LAK on r²SCAN geometries run on InGaZnO₄ (amorphous, low density, 5.53 g/cm³), Ga atom (bonded to 4 O; 3.36 Å from the defect) at interstitial H (charge -1; as H on metal; nearest metals Zn at 1.7 Å, In at 1.9 Å, Ga at 3.1 Å, Ga at 3.4 Å and Zn at 3.4 Å) (remark: such values missed their lab check; a learned potential made the glass; usually not the lowest form at this charge; the sign means little, as η is near 1) finished: quadrupole coupling C_Q of ⁷¹Ga = -17.6 MHz